{"compound": "In2O3 (Ia-3) with Ce on 6.25% of the In sites (1.9×10²¹ cm⁻³)", "system": "periodic array of neutral dopants, site beside 6 O, at the undoped r2SCAN lattice, site symmetry 2, no spin-orbit coupling", "method": "LAK on r2SCAN geometries", "remark": "not checked against measurements; another form is close in energy, and other methods may prefer it; dopant states pin the Fermi level, so the carrier count is an estimate", "mean energy of the minority-spin Ce f level in the conduction band (above the valence band edge) [eV]": 5.15, "bottom of the minority-spin Ce f level in the conduction band (above the valence band edge) [eV]": 4.54, "top of the minority-spin Ce f level in the conduction band (above the valence band edge) [eV]": 5.61, "filling of the minority-spin Ce f level in the conduction band [%]": 0.0, "share on Ce of the minority-spin Ce f level in the conduction band [%]": 86}